First-principles data

Calculations on IrPd7 (Fm-3m) with PET-MAD-S 1.6 (machine-learned potential) (remark: without LO-TO splitting) yield a highest Γ-point phonon frequency of 242 cm-1.

With PBEsol, we obtain for In2Al5P3As4 (R3m) (-4.5% uniaxial strain along [0001], other dimensions held) a lowest zone-center optical phonon frequency (negative if imaginary) of 34.33 cm-1, a mean high-frequency relative permittivity of 9.577 and a directionally averaged long-wavelength refractive index of 3.095.